{"compound": "Na7CuGa8Si16O48", "space_group": "C2, #5", "method": "HSE", "computed band gap [eV]": 3.57}